Simulation summary

* Ca$_{4}$P$_{6}$N$_{12}$Te [#217]: r²SCAN computed band gap 4.5 eV
* ScBe$_{2}$ [#191]: r²SCAN magnetic moment 0.0 μB per atom